According to rev-vdW-DF2, atomic O on O-precovered Rh(111) (6.0 O/nm²) (in-plane cell area 1.01 nm²) has a net atoms-in-molecules (AIM) charge of the adsorbate of -0.69 e, a ΔΦ (after minus before adsorption) of 0.10 eV and an upper end of the adsorbate's harmonic vibrational spectrum of 510 cm⁻¹.
At the rev-vdW-DF2 level, Ir(CF$_3$C(O)CC(CF$_3$)O)(CO)$_2$ on Ir(111) shows a net atoms-in-molecules (AIM) charge of the adsorbate of -0.73 e, a ΔΦ (after minus before adsorption) at one adsorbate per 1.61 nm² of 0.22 eV and an upper end of the adsorbate's harmonic vibrational spectrum of 2019 cm⁻¹.